## BaNbS4 (C2/c)
r²SCAN+rVV10 results
Vzz(Ba): 6.46 ×10²¹ V/m²
(Vxx − Vyy)/Vzz at the Ba site: 0.60
abs(CQ) for Ba: 36.9 MHz
frequency of the uppermost Ba NQR line: 19.5 MHz
Vzz(Nb): 13.0 ×10²¹ V/m²
(Vxx − Vyy)/Vzz at the Nb site: 0.56

## Ca5Pd4Au (P4/mmm, no. 123)
r2SCAN meta-GGA results
remark: metallic, and in good metals electrons carry most of the heat
ratio of bulk modulus to shear modulus: 2.33
longitudinal speed of sound: 3.89 km/s
transverse acoustic velocity: 2.03 km/s
mean sound velocity vm: 2.27 km/s
Debye temperature: 242 K
minimum lattice thermal conductivity: 0.57 W/(m K)